DFT results

CsZnAsO4 in P21/c was studied in HSE06, where its calculated band gap equals 5.12 eV.